DFT results

We ran optB88-vdW//r²SCAN+rVV10 on dicarbonyl(cyclopentadienyl)(ethyl)ruthenium adsorbed on AlN(0001) with 3/4 ML NH2 and 1/4 ML NH3 on the top-layer Al atoms (1.00 nm² supercell) (remark: not checked against measurements; the polar slab has an unscreened field) and found that its molecular adsorption energy (negative if bound) is -0.75 eV.
We ran rev-vdW-DF2 on the reaction Ir(acac)3* → Ir(acac)2* + acac* on Ir(111) precovered with 1.9 acac per nm² (1.61 nm² cell, acac: acetylacetonate) (remark: this method missed its lab check on clean surfaces' barriers; the barrier may be too high, as the path starts above the reactants' lowest state; the clean surface was searched harder than the layer; DFT didn't follow the whole path; it binds differently on the clean surface; the clean surface's value is doubtful) and found that its energy of the transition state less that on the clean surface, both relative to the gas is 1.82 eV.
We ran r²SCAN + Landauer transport on the asymmetric 48.6° grain boundary (2 -5 0)/(-14 -1 8) (Σ87) in L12 Al3Sc (remark: this method missed its lab check on pure metals' clean boundaries) and found that its specific resistance is 1.88 fΩ m², its mean electron reflection probability is 52.1 % and its Landauer conductance per area is 0.2767 ×10¹⁵ S/m².
We ran ωB97M-V//ωB97X-D3(BJ) on the gas-phase dissociation Mg(O2CH)2⁺ (rearranged) → Mg(O2CH)⁺ + O2CH (remark: not checked against measurements) and found that its dissociation energy at 0 K is 2.11 eV.
We ran HSE06 on r²SCAN geometries on an O atom (bonded to 1 In, 1 Ga and 1 Zn; 3.04 Å from the defect) at an O vacancy holding one H (charge -1; as H on metal; the missing O was bonded to 1 In and 2 Zn; nearest metals Zn at 1.9 Å, Zn at 2.3 Å, Zn at 2.9 Å, In at 2.9 Å and Zn at 3.3 Å) in amorphous oxide with a metal composition of In:Ga:Zn = 1:1:2 (remark: such values missed their lab check; a learned potential made the glass; it may ionize in a larger cell; metals trap two of the electrons, and in HSE06 such forms are almost never as stable as charge +1; includes a lasting rearrangement of the glass) and found that its quadrupole coupling C_Q of ¹⁷O is -3.04 MHz.
When a free pair of neutral rhodium and thallium atoms (lowest-energy electronic state found) is calculated with scalar-relativistic r²SCAN, the highest occupied orbital energy (0.4 Å apart) is -4.30 eV, the highest occupied orbital energy (0.45 Å apart) is -4.58 eV, the highest occupied orbital energy (0.5 Å apart) is -4.82 eV, the highest occupied orbital energy (0.6 Å apart) is -4.99 eV, the highest occupied orbital energy (0.7 Å apart) is -5.29 eV and the highest occupied orbital energy (0.8 Å apart) is -5.46 eV.
We ran DFT (LDA) on N-substituted t-phase ZrO2 (space group P42/nmc), 3.12% of anion sites N, 1.56% of O sites vacant for charge compensation (in its most stable orientation for a coherent match to the (111) plane of the polar polymorph under 0% biaxial strain, Zr32O61N2 supercell) (remark: not checked against measurements) and found that its calculated band gap (counting any defect levels) is 3.40 eV.
When the reaction BCl3 → BCl2* + Cl* (dissociative adsorption) on bare siloxane-terminated α-quartz SiO2(0001) (1.44 nm² supercell) is calculated with HSE06-D3(BJ)//r²SCAN+rVV10 with a ωB97M-V cluster correction (remark: not checked against measurements), the adsorption energy before reaction (negative if bound) is -0.42 eV.
When the polar Pca2₁ phase of HfO2 with 9.38 cat.% Ni and compensating vacancies on 4.69% of O sites (zero pressure, one Hf29Ni3O61 SQS) is calculated with DFT (LDA) (remark: not checked against measurements), the calculated band gap (counting any defect levels) is 0.03 eV.
We ran RPBE on rescaled rev-vdW-DF2 geometries on O in place of one Al atom 5.3 Å below the Al-terminated Al3Ta(110) surface (O relaxes off the site) (remark: the same calculation in rev-vdW-DF2 missed its lab check on pure metals) and found that its substitution energy (O taken from gaseous H2O minus H2, Al returned to solid Al) is 2.69 eV.
We ran r²SCAN-D4//ωB97X-D3(BJ) on the VOCl2⁻ + Cl dissociation channel of electron attachment to an isolated VOCl3 molecule (remark: not checked against measurements) and found that its thermochemical threshold energy at 0 K is 1.11 eV.
When the polar Pca2₁ phase of ZrO2 with 6.25 cat.% Ti (ε = 0% (biaxial), (111) film, Zr30Ti2O64 SQS supercell, uniform P reversal along the tetragonal-mediated path) is calculated with r²SCAN+rVV10, the volume per cation site (at the transition state) is 33.79 Å³ and the calculated band gap (at the transition state) is 3.57 eV.
We ran PBE0-D3(BJ)/SMD//B3LYP-D4 with 12 explicit outer waters on the aqueous half-reaction [Mn(HO2)2(H2O)4]⁺ + e⁻ ⇌ [Mn(HO2)2(H2O)4] (ligand, in any protonation state: peroxide) (remark: the method's mean absolute error on like measurements is 0.19 V) and found that its standard reduction potential vs SHE is 0.44 V.
When Mg5Tl2 in Ibam, orthorhombic (at the r2SCAN equilibrium geometry, lattice constants ordered c < a < b) is calculated with HSE06 + Boltzmann transport with a constant mean free path (remark: the same calculation in r2SCAN missed its lab check), the apparent carrier density from the size of the mean Hall coefficient at 295 K is 7.41 ×10²² cm⁻³ and the Hall mobility at 295 K per nm of mean free path is 0.516 cm²/(V s).
We ran r²SCAN+rVV10 on an M-phase (P21/c) HfO2 (-111) film with 5 layers of metal ions and vacuum on both sides (2 O removed per 44 Å² of each surface, with 2 F added in place of each) (remark: not checked against measurements) and found that its surface stress along the cell's 6.69 Å edge (positive if tensile) is 1.54 N/m, its surface stress perpendicular to the cell's 6.69 Å edge (positive if tensile) is 0.29 N/m and its magnitude of the shear surface stress along the cell's 6.69 Å edge is 1.54 N/m.
When a Cl atom (bonded to W) of intact adsorbed WCl5 on RuAl(110) (clean surface) (θ = 1.00 nm⁻²) is calculated with r²SCAN ΔSCF on r²SCAN+rVV10 geometries (remark: not checked against measurements; at best metastable, as a reacted form is lower), the initial-state part of the Cl 2p3/2 shift (relative to Cl bonded to H in gaseous HCl, after adding the adsorbate-free surface's work function) is -1.36 eV.
We ran optB88-vdW//rev-vdW-DF2 on NH_ads → H_ads + N_ads on TaSi2(10-12), Si-terminated (remark: not checked against measurements; the surface itself rearranges) and found that its reaction energy (each species adsorbed separately) is 0.22 eV.
When a surface In atom (bonded to 3 P, and to N of the adsorbate; 0.1 Å below the adsorbate-free surface's top heavy atom; one of 2 alike) beside the adsorbed product of the step Hf(NMe2)4 → Hf(NMe2)3* + NMe2* on InP(110) (clean surface) (θ = 0.68 nm⁻²) is calculated with r²SCAN ΔSCF on r²SCAN+rVV10 geometries (remark: its lab check passed, but had no case like this; the product may have lower forms), the core-level In 3d5/2 binding-energy shift (relative to the substrate's own line) is -0.28 eV, the initial-state part of the In 3d5/2 shift (relative to the substrate's own line) is -0.53 eV and the final-state (screening) part of the In 3d5/2 shift (relative to the substrate's own line) is 0.25 eV.
We ran ωB97M-V//r²SCAN+rVV10 on the reaction Sn* + 4 F* + 2 CH4(g) → Sn vacancy + SnF2(CH3)2(g) + 2 HF(g) at a top Sn atom (originally bonded to 6 F) on SnF4 (001) (1.65 nm² surface cell) (remark: r2SCAN+rVV10 missed its lab check on which materials etch) and found that its overall reaction energy per atom removed is 5.17 eV.
We ran HSE06-D3(BJ)//r²SCAN+rVV10 on the reaction GeH2* → Ge* + H2(g) (elimination from an adsorbed fragment; the group's H leaves with one of its own H atoms) bridging neighbouring atoms of two dimers in one row (Si and Si) on Si(001)-(2×1) with all other surface sites capped by H (2.36 nm² surface cell) (remark: not checked against measurements) and found that its activation barrier is 1.70 eV and its reverse barrier (from the adsorbed products) is 1.03 eV.
When an O atom (bonded to 2 In and 2 Zn; 2.95 Å from the defect) at interstitial H (charge -1; as a hydroxyl; nearest metals Ga at 2.3 Å, Ga at 2.4 Å, Zn at 2.6 Å, Zn at 2.6 Å and Zn at 2.6 Å) in amorphous oxide with a metal composition of In:Ga:Zn = 2:1:1 is calculated with HSE06 on r²SCAN geometries (remark: such values missed their lab check; a learned potential made the glass; it may ionize in a larger cell; metals trap two of the electrons, and in HSE06 such forms are almost never as stable as charge +1), the quadrupole coupling C_Q of ¹⁷O is -1.55 MHz.
We ran DFT (LDA) on yttrium-doped wurtzite GaN (33.3% of cation sites) (single-domain (0001) epitaxial film, +3% biaxial strain, alloy modeled by one Ga32Y16N48 SQS) (remark: the same calculation in r2SCAN+rVV10 missed its lab check) and found that its piezoelectric constant d33,f of a clamped film (along its normal) is 12.06 pm/V.
We ran detailed balance with unit sticking on optB88-vdW//rev-vdW-DF2 on the Mo2N(001) slab (β phase, Mo/N termination) with HCHO adsorbed (remark: the same calculation in rev-vdW-DF2 missed its lab check on binding energies) and found that its log10 of the desorption rate constant in s⁻¹ (200 °C) is -6.4, its log10 of the desorption rate constant in s⁻¹ (300 °C) is -2.2 and its log10 of the desorption rate constant in s⁻¹ (400 °C) is 0.6.
We ran DFT-HSE06 on O on C's site next to a vacancy of C in C in Fd-3m (charge -1, spin 3/2, about Cs symmetry, nucleus: C with 3 C at 1.48 Å, with the most spin) (remark: the ground state is unsure) and found that its isotropic ¹³C hyperfine coupling a is 61.4 MHz, its axial ¹³C hyperfine coupling b (A∥ = a + 2b) is 25.7 MHz, its net spin on the atom (in its Voronoi cell) is 0.655 electrons, its net s spin on the atom (in its PAW sphere) is 0.039 electrons and its net p spin on the atom (in its PAW sphere) is 0.421 electrons.